Calculated properties

the gas-phase protolysis BBr3 + CH3C(O)OH → BBr2OC(CH3)(O) + HBr by ωB97X-D3(BJ) -> ΔS_rxn at 298 K and 1 bar -8.5 J/(mol K), zero-point vibrational energy contribution to the heat of reaction -11.2 kJ/mol
clean anatase-TiO2(101) slab, C atom (bonded to H, C and S; one of 2 alike) of intact adsorbed thiophene, coverage = 0.86/nm2 by r²SCAN+rVV10 -> internuclear distance of the carbon-hydrogen bond 1.08 angstrom, d(C–C) 1.36 angstrom, internuclear distance of the carbon-sulfur bond 1.72 angstrom, height above the topmost non-hydrogen atom of the adsorbate-free surface 2.3 angstrom
Al2SbAs (space group P-4m2), Pb on Al's site, an ordered alloy by DD-RSH-CAM (remark: a charge may not be stable; this method missed its lab check) -> lowest charge state that is stable -1 e
wurtzite ZnO containing 33.3 at.% cobalt relative to total cations, zero stress, one Zn32Co16O48 special quasirandom structure (SQS) by r²SCAN+rVV10 (remark: an electronic state is unsure) -> effective CN of Zn 4.0, mean bond length of zinc atoms 1.965 angstrom, effective CN of Co 4.0, mean bond length of cobalt atoms 1.969 angstrom, effective CN of O 4.0, mean bond length of oxygen atoms 1.966 angstrom
surface decomposition of Ir(C2H4)* to Ir* + C2H4* over Ir(100) by harmonic transition-state theory on RPBE//rev-vdW-DF2 (remark: an earlier saddle may be higher) -> log10 of the forward rate constant in s⁻¹ at 200 °C 1.7, log10 of the forward rate constant in s⁻¹ at 300 °C 3.6, log10 of the forward rate constant in s⁻¹ at 400 °C 4.8, log10 kb (s⁻¹ per site, unit coverages) at 300 °C 8.5
rhenium (space group P6_3/mmc), free-standing wire, 1 nm across and running along [0001],, 24 atoms per unit cell by RPBE on rescaled r²SCAN geometries (remark: this method missed its lab check on elements' work functions) -> Φ 4.32 eV
aqueous conversion of [Ce(C2H6O7P2)(H2O)6]⁺ (capped square antiprismatic, doublet, ligand bound by 1 alcohol OH and 2 phosphoryl O, protonated at coordinated alcohol O and phosphoryl O ×2) to [Ce(C2H6O7P2)(H2O)5]⁺ (capped trigonal prismatic, doublet, ligand bound by 2 phosphoryl O, protonated at alcohol O and phosphoryl O ×2), balanced by liquid water; ligand, in any protonation state: 1-hydroxyethane-1,1-diphosphonate by PBE0-D3(BJ)/SMD//B3LYP-D4 with no outer waters (remark: not checked against measurements) -> standard Gibbs energy difference (products − reactants) at 25 °C -7.4 kJ/mol
tantalum heminitride (space group P-31m), V impurity, rich limits from the elemental reference phases or the onset of spontaneous vacancy formation, neglecting secondary compound phases by DFT (r2SCAN) (remark: this method missed its lab check) -> equilibrium activation energy Q for diffusion via Ta vacancies in the Ta-rich limit, measured from its lowest-energy site 5.94 eV, equilibrium Ea for Ta-vacancy-assisted diffusion from the ground-state site, N-rich 4.39 eV